| formula | system | theory | remark | log10 of the uptake rate on bare Si over that on SiO2 (400 °C) |
|---|---|---|---|---|
| bare Si(100), with buckled dimers (p(2×2)) versus amorphous SiO2 with 4.1 OH per nm² | initial uptake of Si2H6 with no inhibitor, precursor at 10 Pa | transition-state theory on rev-vdW-DF2//r2SCAN+rVV10 (no better than guessing on published processes) | this method missed its lab check on sticking probabilities; first steps on ideal surfaces, not a film's selectivity; one patch of a glass that a learned potential made; the slab has a lower form; this approach missed its lab check on selectivity | 9.7 |